Calculated properties

Calculations on PbSn5Br12 (space group C2/m) with r²SCAN+rVV10 yield an energy above hull of 50 meV/atom, a cohesive energy of 2.94 eV/atom, a density of 4.78 g/cm³ and a formation energy with spin-orbit coupling of -0.793 eV/atom.

With HSE06, we obtain for NpOCl2 (space group Immm) a calculated least direct gap of 3.60 eV.

Calculations on 6H-Ba3InRu2O9 with r2SCAN yield a shear modulus of 59.5 GPa, a Young's modulus of 156 GPa, a Poisson ratio of 0.31, a density of 6.85 g/cm³, a hydrostatic bulk modulus of 134 GPa and a universal anisotropy index of 0.27.

With r²SCAN+rVV10, we obtain for C14H14ClN3O2 (space group P21) a formation energy of -0.12 eV per atom.

Calculations on Sc2Co5SnSi2 (space group P4/mbm) with r2SCAN yield a field gradient Vzz (Si) of 0.73 ×10²¹ V/m² and a field gradient's asymmetry (Si) of 0.59.

With r²SCAN shifted to the HSE06 gap, we obtain for erbium orthotantalate (space group C2/c) a refractive index at 589 nm (at 54° from a) of 2.04, a refractive index at 589 nm (along b) of 2.04 and a refractive index at 589 nm (at 13° from c) of 2.14.

Calculations on Ba4NiOs2O12 (space group R-3m) with r²SCAN+U yield a formation energy of -2.20 eV per atom.

With r²SCAN+rVV10, we obtain for C6H9IO4 (space group P212121) a formation energy of -0.41 eV per atom.